ordered Rb0.2Na0.8I (C2/m), Na_i^0 defect, 30 atoms per supercell, pure elements as reference / DFT (LDA) (remark: doubtful: it includes the strain energy of another functional's geometry) / formation energy E_f 1.20 eV
MnBeSe2 (P-4m2) / DFT-r2SCAN / volume per atom 21.2 Å³ per atom
Ni3PtCo (R3m), (11-20) facet, 5.1 Å thick layer / DFT-PBEsol / workfunction 4.78 eV
TiMoC (I41md), (110) surface, 7.5 Å film / DFT-HSE06 / workfunction 3.46 eV
PbCs2Cl2At2 (I4/mmm), At_Cl^0 defect, 35 atoms per supercell, pure elements as reference / DFT-PBEsol / formation energy E_f 1.36 eV
ZnPt4La (F-43m), Ag_Pt defect, site fraction 1/16 / MACE-MPA-0 (machine-learned potential) / energy of substitution 0.85 eV
Pt3Te8 (R-3), (0001) surface, 3.6 Å film / DFT-PBEsol (remark: doubtful) / workfunction 3.88 eV
SnIrSe (P21/c), (1 1 0) facet, 8.6 Å thick layer / PET-MAD-S 1.6 (machine-learned potential) / γ_surf 1.23 J/m²
Bi2MnZr3Sc3 (P-62m) / DFT-r2SCAN / volume per atom 23.5 Å³ per atom
In3NiPd (P-3m1) / r2SCAN+rVV10 / volume per atom 18.5 Å³ per atom
HgCs2F6 (Fm-3m), (1 1 0) facet, 6.4 Å thick layer / DFT-r2SCAN (remark: doubtful: the cells may be in different spin or electronic states, so their differences needn't come from the stated change) / D(E) averaged from about 0.2 eV below to about 0.2 eV above EF 0.872 states/eV per atom
InZnNiPd (F-43m) / GAM / E_f -0.38 eV/atom
Sn4Rh5Ir3 (Pm) / DFT-PBEsol / E_f -0.22 eV/atom
ordered Sr2.5Ca0.5Zn2 (P4/mmm) / PET-OMAD-S (machine-learned potential) / E_f -0.12 eV/atom
Ti3Mo5 (Im-3m) / DFT-PBEsol / D(E) averaged from about 0.4 eV below to about 0.4 eV above EF 1.169 states/eV per atom
VFe5Pd2 (I4/mmm) / DFT-r2SCAN (remark: doubtful) / D(E) averaged from about 0.4 eV below to about 0.4 eV above EF 0.733 states/eV per atom / electron spin polarization in an energy window around EF -37.35 % / largest atomic spin magnetic moment 2.729 μB